DFT results

Compound	Space group	Theory	Result
rhombohedral Hg2Zn3Se4Te	R3m	r²SCAN	theoretical lowest direct bandgap 0.170 eV
monoclinic LaSnO2Br	Cm	HSE06	theoretical VBM–CBM gap 3.18 eV